Calculated properties

delta-WN [P-6m2], As substituting for W, 1 in 18 by vdW-DF3-opt1 → D(E) averaged from about 0.4 eV below to about 0.4 eV above EF 0.488 states/eV per atom
SrCoRuGe2 [I-4m2, no. 119] by PBEsol → D(E) averaged from about 0.4 eV below to about 0.4 eV above EF 0.546 states/eV per atom
Y4N3 [Pm-3m, no. 221], carbon substituting for nitrogen (C_N), 1 out of 24 by HSE06 → D(E) averaged from about 0.4 eV below to about 0.4 eV above EF 0.281 states/eV per atom
Sc4PtZn2Ga [R-3m, no. 166], titanium substituting for scandium (Ti_Sc) (8-fold site), 1 out of 16 by HSE06 → D(E) averaged from about 0.4 eV below to about 0.4 eV above EF 0.376 states/eV per atom
ZrNbV4 [F-43m, no. 216] by vdW-DF-cx → D(E) averaged from about 0.4 eV below to about 0.4 eV above EF 1.571 states/eV per atom
V2AlN [P6_3/mmc, no. 194], neutral vanadium vacancy (Vac_V), periodic cell with 32 atoms by r2SCAN+D3(BJ)-ATM → D(E) averaged from about 0.4 eV below to about 0.4 eV above EF 0.590 states/eV per atom
Ti5GaSi2 [I4/mcm, no. 140], neutral gallium antisite on the titanium site (Ga_Ti) (11-fold site), periodic cell with 32 atoms by optPBE-vdW → D(E) averaged from about 0.4 eV below to about 0.4 eV above EF 1.054 states/eV per atom
VPd12 [Im-3, no. 204], platinum substituting for palladium (Pt_Pd), 4.17% Pt substitution by r2SCAN+SOC → D(E) averaged from about 0.4 eV below to about 0.4 eV above EF 1.173 states/eV per atom
C15b MgLaNi4, neutral lanthanum vacancy (V_La), periodic cell with 24 atoms by TPSS → D(E) averaged from about 0.4 eV below to about 0.4 eV above EF 0.990 states/eV per atom
ordered Ba0.75Sr0.25Mg2 [P3m1, no. 156] by HSE06 → D(E) averaged from about 0.4 eV below to about 0.4 eV above EF 0.678 states/eV per atom
Sn4Ge3 [P1, no. 1] by LDA → D(E) averaged from about 0.4 eV below to about 0.4 eV above EF 0.086 states/eV per atom
PtPdSi [Pnma, no. 62], neutral palladium antisite on the platinum site (Pd_Pt), periodic cell with 24 atoms by PBEsol → D(E) averaged from about 0.4 eV below to about 0.4 eV above EF 0.188 states/eV per atom
Ba3Nb2TiO9 [P-3m1, no. 164], neutral niobium vacancy (V_Nb), periodic cell with 30 atoms by r2SCAN-L → D(E) averaged from about 0.4 eV below to about 0.4 eV above EF 0.502 states/eV per atom
Hf5ZrC3N3 [P3m1, no. 156], neutral hafnium vacancy (V_Hf) (site 1 of 5), periodic cell with 36 atoms by HSEsol → D(E) averaged from about 0.4 eV below to about 0.4 eV above EF 0.162 states/eV per atom
FeIr9Rh2 [P4/mmm, no. 123] by r2SCAN+rVV10 → D(E) averaged from about 0.4 eV below to about 0.4 eV above EF 0.993 states/eV per atom, spin polarization P close to the Fermi level 9.16 %, highest spin magnetic moment among all atomic sites 3.257 μ_B
MgTi3Co4 [R-3m], Pd substituting for Co (next to 6 Co, 1 Mg and 7 Ti), 1 in 16 by PBEsol → D(E) averaged from about 0.4 eV below to about 0.4 eV above EF 0.807 states/eV per atom, spin polarization P close to the Fermi level 16.03 %, total magnetic moment per cell 6.941 μ_B, highest spin magnetic moment among all atomic sites 0.682 μ_B
B2 cobalt aluminide by WC → D(E) averaged from about 0.4 eV below to about 0.4 eV above EF 0.497 states/eV per atom
ordered CaNi2P0.5As1.5 [C222, no. 21], silicon substituting for arsenic (Si_As) (4-fold site), 1 out of 9 by HSE06 → D(E) averaged from about 0.4 eV below to about 0.4 eV above EF 0.400 states/eV per atom
Ti3MoSi4 [Cmc2_1, no. 36] by r2SCAN+SOC → D(E) averaged from about 0.4 eV below to about 0.4 eV above EF 0.555 states/eV per atom
Fe3Co4Pt [I4/mmm, no. 139], neutral cobalt vacancy (V_Co), periodic cell with 32 atoms by PBEsol → D(E) averaged from about 0.4 eV below to about 0.4 eV above EF 0.850 states/eV per atom, spin polarization P close to the Fermi level -46.37 %, total magnetic moment per cell 59.55 μ_B, highest spin magnetic moment among all atomic sites 2.926 μ_B
Mg2Y3In [P-3m1, no. 164] by r2SCAN → D(E) averaged from about 0.4 eV below to about 0.4 eV above EF 0.770 states/eV per atom
SrRh2As2 [P2_1/c, no. 14], lanthanum substituting for strontium (La_Sr), 1 out of 8 by r2SCAN-L → D(E) averaged from about 0.4 eV below to about 0.4 eV above EF 0.473 states/eV per atom
W2Al5 [P4/mbm, no. 127] by HISS → D(E) averaged from about 0.4 eV below to about 0.4 eV above EF 0.325 states/eV per atom
PtNiCuAl3 [P3m1, no. 156] by LDA → D(E) averaged from about 0.4 eV below to about 0.4 eV above EF 0.272 states/eV per atom